DFT results

tetragonal AuPS₄ (No. 82) by HSE03 (remark: doubtful: the step to a band edge, which was taken from another method's bands, may not hold here) => calculated energy band gap 0.38 eV
rhombohedral RuIrSi₄ (No. 166), (0001) in-plane biaxial strain of +0.5% by PW91 => calculated energy band gap 0.00 eV